Simulation summary

Q: What does HSE06-D3(BJ)//r²SCAN+rVV10 give for the reaction MoCl5 → MoCl4* + Cl* at a full inhibitor layer of trimethoxy(propyl)silane (bound by Si(nPr)(OMe)3 + H* → SiC5H13O2* + CH4O; 2.3 per nm²) on hydroxylated m-ZrO2(-111) with 4.5 × 10¹⁴ bridging OH/cm² (in-plane cell area 1.33 nm²) (remark: not checked against measurements; a surface atom is drawn up, over an unknown barrier; other bonds change too)?
A: The reaction energy (from the separated reactants to the adsorbed products) is -0.27 eV.